DFT results

formula  case  functional  remark  IIR per cell (E ⊥ surface) [km/mol]
(101) surface of α-cristobalite SiO2 with 4.9 Q³ silanols/nm²  band of the symmetric C-H stretch of CH3 bonded to O (3 modes per cell) at the reacting site before the step O-Hf(OMe)3* + H2S → O-Hf(OMe)2(SH)* + MeOH (earlier: Hf(OMe)4 monomer binds at O-H and loses OMe as MeOH), simulation cell of 1.6 nm²  r²SCAN+rVV10  not checked against measurements  88